Simulation summary

| Formula | Symmetry | System | Theory | Remark | Result |
|---|---|---|---|---|---|
| C | Fd-3m | Ru on C's site, charge +1, spin 1/2, about D2d symmetry, nucleus: C with 4 C at 1.54 to 1.56 Å, 2.97 Å from the atom with the most spin, mean of 4 alike | HSE06 | - | isotropic ¹³C hyperfine coupling constant -1.26 MHz; ¹³C anisotropic hyperfine parameter b (A∥ = a + 2b) 0.74 MHz; net spin within the atom's Voronoi cell 0.000 electrons; PAW-sphere p spin population of the atom -0.001 electrons |
| 3C-SiC | F-43m | Rh on Si's site, 3C polytype, charge -1, spin 1, about Cs symmetry, nucleus: C with 3 Si at 1.84 to 1.87 Å and 1 Rh at 2.02 Å, 2.02 Å from the atom with the most spin, the lower in isotropic coupling's size of 2 such | DD-PBE0 on HSE06 geometries | the ground state is unsure | isotropic ¹³C hyperfine coupling constant 0.67 MHz; ¹³C anisotropic hyperfine parameter b (A∥ = a + 2b) 4.04 MHz; net spin within the atom's Voronoi cell 0.105 electrons |